First-principles data

| Compound | Case | Functional | Remark | Result |
|---|---|---|---|---|
| Ba-doped tetragonal (P42/nmc) Hf<sub>0.5</sub>Zr<sub>0.5</sub>O<sub>2</sub> with Ba on 9.38% of cation sites and compensating vacancies on 4.69% of O sites | zero external stress, random alloy modelled by one Zr<sub>15</sub>Hf<sub>14</sub>Ba<sub>3</sub>O<sub>61</sub> SQS | r²SCAN+rVV10 | the tetragonal cell is distorted, and is tetragonal only on average | cell volume per cation 34.39 Å³ |
| wz-Al<sub>0.67</sub>Sc<sub>0.33</sub>N with a cation-site Y concentration of 16.7% | (0001) film, equibiaxial strain 0%, one SQS realization, cell contents Al<sub>24</sub>Sc<sub>16</sub>Y<sub>8</sub>N<sub>48</sub> | HSE06 on r²SCAN+rVV10 geometries | this method missed its lab check | calculated E<sub>gap</sub> (counting any defect levels) 3.97 eV |
| reaction Ru(CH3)Cp(CO)2* → Ru(CH2)Cp(CO)2* + H* on Ru(0001) | - | optB88-vdW//rev-vdW-DF2 | the same calculation in rev-vdW-DF2 missed its lab check; it probably has a faster way to split | transition-state energy relative to the adsorbed reactant 0.40 eV; transition-state energy relative to the gas-phase reactant -2.24 eV |
| gaseous Ir(SiH3)(CO)2 | name: dicarbonyl(silyl)iridium | ωB97M-V without VV10//ωB97X-D3(BJ) | not checked against measurements | mean electronic polarisability at zero frequency 14.9 Å³ |
| gaseous AlH(NMe2)2 | name: bis(dimethylamido)hydridoaluminium | CCSD(T)//ωB97X-D3(BJ) | not checked against measurements; the ion is at best metastable | AEA -0.19 eV; VDE of the anion 0.77 eV |
| CoCp2 adsorbed on α-cristobalite SiO2(101) with 4.9 Si-CH3 per nm² | coverage 0.61 per nm², intact | rev-vdW-DF2//r²SCAN+rVV10 | not checked against measurements | E<sub>ads</sub> (negative for stable adsorption) -0.45 eV |
| [B(C<sub>2</sub>H<sub>3</sub>O<sub>2</sub>)(OH)<sub>3</sub>]⁻(aq) | tetrahedral, singlet, ligand bound by 1 carboxyl O; ligand, in any protonation state: acetate | B3LYP-D4/C-PCM with no outer waters | - | maximum harmonic vibrational wavenumber 3834 cm^-1 |
| unsupported (100) thin film of brookite-phase TiO<sub>2</sub> with 6 cation layers | each surface loses 1 O per 28 Å² cell and gains 2 Cl per O lost, hkl referred to a 9.2 × 5.4 × 5.1 Å cell | r²SCAN+rVV10 | not checked against measurements | interlayer spacing between cation layers 1 and 2 (numbered from the surface, averaged over both faces) 2.333 Å; interlayer spacing between cation layers 2 and 3 (numbered from the surface, averaged over both faces) 2.222 Å; interlayer spacing between cation layers 3 and 4 (numbered from the surface, averaged over both faces) 2.358 Å |